First-principles data

formula	space group	case	method	remark	result
cubic Cu	Fm$\bar{3}$m	under a constant hydrostatic pressure of 4 GPa, in tension along [100], other stresses relaxed, stress and strain counted from the hydrostatic state	r²SCAN	-	minimum acoustic wave modulus ρv_min² (7.5% strain in tension) 4.3 GPa
trigonal Ni$_2$Al$_3$	P$\bar{3}$m1	Ru at an interstitial site (Ru$_{i}$)	PBEsol + defect scattering theory	not checked against measurements	average residual resistivity per at.% over crystal directions, dilute limit 12.9 μΩ cm per at.%
platinum replacing one host atom in the outermost plane of the iridium (100) surface	-	-	r2SCAN+rVV10 on rescaled rev-vdW-DF2 geometries	the same calculation in rev-vdW-DF2 missed its lab check on pure metals; the real surface reconstructs, unlike this one	E$_f$(Pt_Ir) with respect to solid Pt and Ir -0.50 eV; ΔE$_{seg}$ (this site minus the equivalent site at 3.8 Å depth) -0.68 eV
single Rh adatom on bare CoSi2(111), ending in a Si-Co-Si trilayer	-	-	rev-vdW-DF2	the same calculation in r2SCAN+rVV10 missed its lab check on barriers	E$_a$ for hopping along the fast-diffusion direction 1.776 eV
one Sn atom on free-standing monolayer h-BN with a divacancy	-	-	rev-vdW-DF2 on r2SCAN+rVV10 geometries	the same calculation in r2SCAN+rVV10 missed its lab check	E$_{ads}$ at the most favorable site, referenced to the isolated atom, positive for binding 6.71 eV; E$_{TS}$ − E$_{free}$ atom for penetration through the sheet -5.27 eV; most favourable site energy, adatom on the perfect sheet taken as zero -6.19 eV; energy difference between the penetration transition state and an adatom on the pristine sheet, positive if the transition state is higher -4.76 eV
gaseous Ta(O)H(OiPr)2	-	name: hydridodiisopropoxooxotantalum	ωB97M-V//ωB97X-D3(BJ)	not checked against measurements	ionization energy without geometry relaxation 10.44 eV; adiabatic ionization energy (rearranged cation) 7.22 eV
gaseous MoCl2(PMe3)⁻	-	sextet, anion of: dichloro(trimethylphosphine)molybdenum	ωB97X-D3(BJ)	a ground state's spin is unsure	shortest central atom–ligand distance d(Mo–Cl) 2.431 Å; longest center-to-ligand Mo–Cl distance 2.596 Å; interatomic distance d(Mo-P) 2.473 Å; θ(Cl–Mo–Cl) 104 °; smallest angle between Mo–Cl and Mo–P bonds at the same Mo atom 82 °; widest angle at molybdenum between Mo–Cl and Mo–P bonds 174 °
gas-phase dissociation AlMe(SMe)⁻ → Al(SMe) + CH3⁻	-	-	ωB97M-V//ωB97X-D3(BJ)	not checked against measurements	energy of dissociation at 0 K 3.02 eV
monolayer of NbOCl$_2$ isostructural with NbOI$_2$	-	at +4% strain along the metal-oxygen chain axis with the other axis held, relaxed from a polar start	GGA-PBEsol	not checked against measurements	valence band edge referenced to the upper vacuum level -5.859 eV; conduction band minimum relative to the top vacuum level -4.750 eV
rearranged form of amorphous Si3N4 with NH2 and NH, then modified (added HCl: 5.2 per nm²)	-	recoil ejection of NH4 from the surface, kick along the outward normal to the group NH4 as a whole, which has no covalent bonds to the surface and whose N lies 1.01 Å below the highest atom, 1.16 nm² cell at 0 K	r²SCAN	a learned potential made the glass	mean N-H bond length within the group (before the kick) 1.05 Å; H-Cl distance at its nearest contact with the surface (before the kick) 1.92 Å; net charge of the group from Bader analysis before the impulse 0.76 e; initial Bader charge of the N recoil atom -1.31 e
α-quartz SiO$_2$(0001) slab with a geminal hydroxyl coverage of 9.7 OH/nm²	-	ordered monolayer of the aminosilane C16H21NSi (O-H* + R-SiMe2(NMe2) → O-SiMe2R* + HNMe2, R = biphenyl-4-yl), 2.44 molecules per nm², 2 per cell	rev-vdW-DF2	includes a rearrangement of the surface	⟨N$_{bonds}$⟩ (molecule–surface) 1 per molecule; mean bond length between adsorbate Si and surface O 1.70 Å
Si (001) (2×1 phase, H-capped elsewhere)	-	band of the Ge-H stretch of GeH bonded to Ge and two Si (2 modes per cell) at the reacting site after the step Cl* + H* → HCl(g) (with one atom from each of two neighbouring top atoms that aren't dimerised (GeH-Cl and GeH-H); each site atom also has an outer H), 2.4 nm² cell	r2SCAN+rVV10	the product may have lower forms	average length of the stretching bonds 1.538 Å; bond-parallel Cartesian force constant k$_∥$ between the two bonded atoms 15.2 eV/Å²
the gas-phase ligand exchange PtCl2(CO)2 + Al(CH3)3 → Pt(CH3)Cl(CO)2 + Al(CH3)2Cl	-	-	transition-state theory with Eckart tunneling on ωB97M-V//ωB97X-D3(BJ)	not checked against measurements; overstated, as the saddle lies below the reactants	log10 P$_{rxn}$ (per collision, T = 100 °C, high-pressure limit) -6.0; log10 P$_{rxn}$ (per collision, T = 200 °C, high-pressure limit) -6.0; log10 P$_{rxn}$ (per collision, T = 300 °C, high-pressure limit) -5.9; log10 P$_{rxn}$ (per collision, T = 400 °C, high-pressure limit) -5.9
hexagonal YPt$_2$Sn	P6$_3$/mmc	r2SCAN structure	r2SCAN + spin-orbit coupling	-	specific Sharvin conductance, (0001) plane 0.301 ×10¹⁵ S/m²; specific Sharvin conductance, (10$\bar{1}$0) plane 0.539 ×10¹⁵ S/m²; specific Sharvin conductance, (11$\bar{2}$0) plane 0.538 ×10¹⁵ S/m²; specific Sharvin conductance, (10$\bar{1}$1) plane 0.513 ×10¹⁵ S/m²
slab model of the orthorhombic Pbcn HfO$_2$ (010) surface (free-standing, 4 cation layers)	-	indexed on a 4.9 × 5.7 × 5.2 Å cell, bare	LDA on r2SCAN+rVV10 geometries	not checked against measurements	E$_{surf}$ (mean of both faces) 1.6 J m⁻²; energy measured from that of the bulk P21/c monoclinic structure 829.1 meV per cation; energy of the uncleaved crystal above the bulk monoclinic phase (space group P21/c) 184.9 meV per cation; vacuum-level difference ΔE$_{vac}$ between the two sides (absolute value) 0.00 eV
single gas-phase pair of neutral Co and Cd atoms	-	lowest electronic state found, relative to the separate atoms	scalar-relativistic r2SCAN	not checked against measurements	interatomic potential energy U(r) at r = 0.7 Å 594.2 eV; interatomic potential energy U(r) at r = 0.8 Å 355.5 eV; interatomic potential energy U(r) at r = 0.9 Å 223.7 eV